TlHfS2F (P21/m), (010) surface, 3.6 Å film by HSE06 -> calculated band gap 2.99 eV
Ge6S3SeTe2 (P1) by HSE06 -> calculated widest gap near the Fermi level 0.413 eV, calculated gap between filled and empty levels 0.413 eV
delafossite AgInO2 (R-3m), Hg substituting for In, 1 in 7 by DSH (remark: doubtful) -> net spin moment of the cell 0.500 μB, largest spin moment on one atom 0.057 μB
Hf5MnRh4 (P4/mmm) by PBEsol -> volume 16.5 Å³ per atom
SrCdAsI (R-3m) by rVV10 -> lowest optical phonon at the zone centre (negative if imaginary) 26.66 cm⁻¹
CSi7 (C2/m) by LDA -> calculated band gap 0.00 eV
RuRhPt6 (P4/mmm), neutral vacant rhodium site, 32-atom cell, from the pure elements by HSE06 (remark: doubtful: it includes the strain energy of another functional's geometry) -> formation energy 0.69 eV
BaSb2B2O7 (R32), antimony-site arsenic, 1 in 8 by DD-r2SCANH -> calculated widest gap near the Fermi level 4.723 eV, calculated gap between filled and empty levels 4.723 eV
Pd6AuZn2, (010) film, about 11 Å thick ({001} on the underlying tetragonal axes), with Pt for the outermost Pd by PBEsol -> work function 5.70 eV
Fe3Co5Ni2 (Cm) by PBEsol -> formation energy 0.04 eV per atom
NaICl2 (R-3m) by evGW0@r2SCAN -> calculated widest gap near the Fermi level 4.532 eV, calculated gap between filled and empty levels 4.532 eV
Pb3S2Se (P21/m) by LAK (remark: doubtful: it includes the strain energy of another functional's geometry) -> formation energy -0.75 eV per atom
Hf2TaS4Se2 (C2/m), two-dimensional (2D) nanosheet, 3 layers by LDA -> calculated band gap 0.00 eV
V4AuCuC2 (P-6m2), neutral vacant vanadium site (site 1 of 2), 32-atom cell, from the pure elements by r2SCAN+SOC -> formation energy 3.49 eV
Zr3TiRh4 (P4/mmm), Na substituting for Zr (12-fold site), 1 in 12 by PBEsol -> density of states within about 0.4 eV of the Fermi level 0.912 states/eV per atom
CaGaI3 (C2/m) by GLLB-SC -> calculated smallest direct gap 4.677 eV